First-principles data

Q: What does r²SCAN+rVV10 and r²SCAN give for Ba3GeS5 in Pnma?
A: The mean longitudinal polar phonon is 27 meV.

Task: estimate the r2SCAN result for Y3MgAlS7 in P63.
Answer: electron Frohlich coupling 2.31, electron polaron binding 94 meV, electron polaron mass 2.3 m_e, hole Frohlich coupling 1.71, hole polaron binding 69 meV and hole polaron mass 1.4 m_e

Q: What does r2SCAN give for InZr2(PO4)3 in R-3c?
A: The mean phonon frequency (In) is 41 cm-1, the mean phonon frequency (Zr) is 232 cm-1, the mean phonon frequency (P) is 651 cm-1 and the mean phonon frequency (O) is 490 cm-1.

Task: estimate the r2SCAN result for Ba2Pd(PO4)2 in C2/m.
Answer: strongest infrared line 904 cm-1, strongest infrared line's intensity 2716 km/mol, total infrared intensity 7965 km/mol and highest polar longitudinal frequency 1159 cm-1